* tetragonal ordered Ga0.6Al0.4As0.6Sb0.4 [I-4m2, no. 119], at 3 GPa: GGA-PBE volume per atom 24.9 Å³/atom
* trigonal Al2HfN4W [P3m1, no. 156]: PET-OMat-S (machine-learned potential) volume per atom 10.0 Å³/atom
* InGa3S4 [P3m1]: PBE+D3(BJ) volume per atom 22.7 Å³/atom
* Si3CGe2 [P3m1], +2% biaxial strain in the (0001) plane: MACE-MPA-0 (machine-learned potential) volume per atom 18.3 Å³/atom